DFT results

r2SCAN+U predicts that BaMn(PO$_4$)$_2$ (space group #147) has a Ba-projected mean phonon frequency of 88 1/cm, a Mn-projected mean phonon frequency of 353 1/cm, a P-projected mean phonon frequency of 630 1/cm and an O-projected mean phonon frequency of 510 1/cm.